Calculated properties

Formula	Symmetry	Case	Method	Remark	Result
aqueous conversion of [CuBr(H2O)3] (distorted tetrahedral, singlet) to [CuBr(H2O)2] (T-shaped, singlet)	-	balanced with H2O(l)	LC-ωPBE-D3(BJ)/SMD//B3LYP-D4 with no outer waters	not checked against measurements	standard Gibbs energy change at 25 °C -14.0 kJ/mol
diamond-cubic Ge	Fd-3m	Cr on Ge's site, net spin 2 μB at charge 0 and 3 μB at charge -1	DD-r²SCAN	may be a broken-symmetry spin state; the carrier changes its orbital on the way; such barriers missed their lab check, and real ones can be far lower	Marcus capture barrier (electron capture at charge 0) 0.11 eV; Marcus capture barrier (hole capture at charge -1) 0.20 eV
reaction Co(CH2CHCH2)(CO)3(g) → Co(s) + C2H4(g) + 1/2 C2H2(g) + 3 CO(g)	-	-	r²SCAN+rVV10//rev-vdW-DF2	this method missed its lab check, putting depositions too far uphill	electronic reaction energy 3.86 eV; reaction free energy with each gas at 1 bar (200 °C) 1.16 eV; reaction free energy with each gas at 1 bar (300 °C) 0.65 eV; reaction free energy with each gas at 1 bar (400 °C) 0.15 eV
stepped Rh(211) with one Rh atom at a depth of 0.7 Å replaced by Ti	-	-	BEEF-vdW on rescaled rev-vdW-DF2 geometries	the same calculation in rev-vdW-DF2 missed its lab check on pure metals	substitution energy (Ti taken from solid Ti, Rh returned to solid Rh) -2.34 eV; segregation energy (from the like site 4.5 Å deep, negative if this site is favored) -0.12 eV
tungsten interstitial in amorphous W2N	-	starting positions at the largest voids, after relaxation, mean over sites	DFT-r2SCAN	a learned potential made the glass	Bader charge of W (at rest) 1.23 e; Bader volume of W (at rest) 14.0 Å³; magnetic moment of W (at rest) 0.0 μB; distance from W to its nearest atom (at rest) 1.96 Å
otherwise H-covered Si(110)	-	reaction AsH3(g) → AsH2* + H* (dissociative adsorption) at two bonded surface atoms (bare Ge and bare Ge), 1.25 nm² cell	transition-state theory on HSE06-D3(BJ)//r²SCAN+rVV10	r2SCAN+rVV10 missed its lab check on barriers	log10 of the rate of crossing the barrier in s⁻¹ (from the gas at 1 Torr, per free site, 400 °C) 3.3; log10 of the rate of crossing the barrier in s⁻¹ (from the gas at 1 Torr, per free site, 600 °C) 3.1; log10 of the rate of crossing the barrier in s⁻¹ (from the gas at 1 Torr, per free site, 800 °C) 3.1; log10 of the rate of crossing the barrier in s⁻¹ (from the gas at 1 Torr, per free site, 1000 °C) 3.1; log10 of the rate constant of crossing the barrier in s⁻¹ (from the adsorbed state, 400 °C) 7.9; log10 of the rate constant of crossing the barrier in s⁻¹ (from the adsorbed state, 600 °C) 9.0
reaction SiF* + H* → HF* + Si* on Si/Ti-terminated Ti5Si3(0001)	-	-	RPBE//rev-vdW-DF2	not checked against measurements; its magnetic state may differ from rev-vdW-DF2's; the program warned about an electronic state	reaction energy (each species adsorbed separately) 2.12 eV
gas-phase dissociative electron attachment e⁻ + Hf(NMe2)2(OH) → Hf(NMe2)2⁻ + OH	-	-	r²SCAN-D4//ωB97X-D3(BJ)	not checked against measurements	thermochemical threshold energy at 0 K 5.47 eV
F in place of one Co atom 1.9 Å below the Co/Si-terminated CoSi2(110) surface	-	F relaxes off the site	BEEF-vdW on rescaled rev-vdW-DF2 geometries	the same calculation in rev-vdW-DF2 missed its lab check on pure metals; metastable, as the impurity lies over 1 eV lower away from the site	substitution energy (F taken from gaseous HF minus ½ H2, Co returned to ferromagnetic solid Co) 2.61 eV; segregation energy (from the like site 3.8 Å deep, negative if this site is favored) 0.08 eV
an O vacancy in amorphous In-Ga-Zn oxide (In:Ga:Zn = 3:1:1)	-	mean over samples	r²SCAN + transition-state theory	a learned potential made the glass; not checked against measurements	log10 of the defect's diffusivity in cm²/s (charge +2, at 100 °C) -18.5; log10 of the defect's diffusivity in cm²/s (charge +2, at 200 °C) -15.0; log10 of the defect's diffusivity in cm²/s (charge +2, at 300 °C) -12.7; log10 of the defect's diffusivity in cm²/s (charge +2, at 400 °C) -11.1
elemental iron	Im-3m	decohesion at a (110) layer of antimony atoms substituting for iron, 4.55 Sb atoms/nm² (1 per 4 primitive surface cells), charge-neutral supercell, cleaved between atomic layers 1.97 Å apart	DFT-PBEsol	-	largest atomic magnetic moment (at a rigid opening of 0.25 Å) 2.44 μB; largest atomic magnetic moment (at a rigid opening of 0.45 Å) 2.49 μB; largest atomic magnetic moment (at a rigid opening of 0.51 Å) 2.51 μB; largest atomic magnetic moment (at a rigid opening of 0.65 Å) 2.53 μB; largest atomic magnetic moment (at a rigid opening of 0.9 Å) 2.56 μB; largest atomic magnetic moment (at a rigid opening of 1.4 Å) 2.57 μB
tetragonal HfO2:Sn (P42/nmc, Sn at 6.25% of cations)	-	εxx = εyy = -2% referred to the polar phase's (111) plane, this phase's own lowest-energy orientation, one SQS realization, Hf30Sn2O64	HSE06 on r²SCAN+rVV10 geometries	not checked against measurements; the tetragonal cell is distorted, and is tetragonal only on average	calculated band gap (counting any defect levels) 5.62 eV
the gas-phase dissociation Cu(acac)2 → Cu(acac) + acac	-	acac: acetylacetonato	r²SCAN-D4//ωB97X-D3(BJ)	not checked against measurements	bond dissociation energy at 0 K 3.46 eV
TlBi2	P6/mmm	r2SCAN-relaxed structure	LAK	without dispersion, so weakly bound layers or chains may lie too far apart; the lattice has imaginary phonons at 295 K in one or more functionals	ballistic conductance per area (across the (0001) plane) 0.714 ×10¹⁵ S/m²; ballistic conductance per area (across the (10-10) plane) 0.593 ×10¹⁵ S/m²; ballistic conductance per area (across the (11-20) plane) 0.621 ×10¹⁵ S/m²; ballistic conductance per area (across the (10-11) plane) 0.770 ×10¹⁵ S/m²
formation of HF and SiF2(OH)2 from H2O and SiF3(OH) in aqueous solution	-	un-ionized molecules at 1 M in pure water, without explicit solvation	ωB97M-V/C-PCM//B3LYP-D4	checked against only a few measurements	Gibbs energy of reaction at 25 °C 17.2 kJ/mol
bare GaAs(110)	-	C atom (bonded to 2 H, O and C) of intact adsorbed EtOH, coverage 0.74 per nm²	r²SCAN on r²SCAN+rVV10 geometries	less sure, as electrons probably drifted into a level that the hole pulls down	Bader charge of C (with the core hole, counting its charge) -0.61 e; adsorbate's gain of Bader electrons with the core hole (which overstates the charge transfer) 0.18
S at the Σ19 symmetric tilt grain boundary of bcc Mo with boundary plane (116) and tilt axis [1-10]	-	one solute per 0.61 nm² of boundary area	DFT-r2SCAN	not checked against measurements	free-surface segregation energy from a substitutional site in bulk Mo (negative if bound) (solute at its most stable site on either fracture surface) -5.07 eV
P21/c phase of HfO2	-	in-plane cell vectors of the polar phase's (001) plane scaled by +3% biaxial strain, own orientation of lowest energy	DFT (LDA)	not checked against measurements	calculated band gap 3.93 eV
Li3Al2	R-3m	r2SCAN-relaxed structure	DFT-HSE06	-	ballistic conductance per area (across the (0001) plane) 0.405 ×10¹⁵ S/m²; ballistic conductance per area (across the (10-10) plane) 0.447 ×10¹⁵ S/m²; ballistic conductance per area (across the (11-20) plane) 0.439 ×10¹⁵ S/m²; ballistic conductance per area (across the (10-11) plane) 0.434 ×10¹⁵ S/m²
an adlayer of OH on Si-terminated hexagonal MoSi2(10-11)	-	1.07 nm² cell	optB88-vdW//rev-vdW-DF2	not checked against measurements	mean formation energy per adsorbate (0.9 per nm², against H2O(g) and H2(g)) -1.22 eV; mean formation energy per adsorbate (9.4 per nm², against H2O(g) and H2(g)) -1.13 eV
neodymium-doped wurtzite AlN (4.17% of cation sites)	-	zero pressure, one Al46Nd2N48 SQS	r²SCAN+rVV10	this method missed its lab check	optical permittivity perpendicular to c 4.41; optical permittivity along c 4.57
amorphous phase of Si2N2O	-	reaction Si-N + HBr → Si-Br + H-N of one molecule with one Si-N bond, average of 3 typical bonds	PBE0-D3(BJ) on r²SCAN+rVV10 geometries	the same calculation in r2SCAN+rVV10 missed its lab check on reaction energies; a learned potential made the glass; many such bonds gave no path; at some sites the attacked bond doesn't fully break	reaction energy (from the free gas and the empty glass, negative if favourable) 1.63 eV
gaseous Ta(OMe)5	-	name: pentamethoxotantalum	ωB97M-V//ωB97X-D3(BJ)	the ion is at best metastable	Ta 5d share of the extra electron's orbital in the relaxed anion 78 %; O 2p share of the extra electron's orbital in the relaxed anion 10 %; share of the extra electron's orbital in the relaxed anion that lies outside the free atoms' occupied shells 6 %; root-mean-square radius of the extra electron's orbital in the relaxed anion 1.5 Å
methyl-terminated OSG (SiCOH) with Me/Si = 1.0 (Si22C22O33H66 cell)	-	reaction Si-CH3 + H2O → Si-OH + CH4 of one molecule with one Si-CH3 bond, a single typical 1.84 Å bond between the attacked Si (bound to 3 O, 1 C) and the leaving C (bound to 3 H, 1 Si, angles to the bond 109°, 112°, 112°)	rev-vdW-DF2 on r²SCAN+rVV10 geometries	barely checked against measurements; the glass is a bond-switching model; probably about 0.2 eV too low, to judge by coupled cluster on molecules	transition-state energy (relative to the free gas and the empty glass) 1.76 eV; activation barrier (from the molecule's lowest state beside the bond) 1.95 eV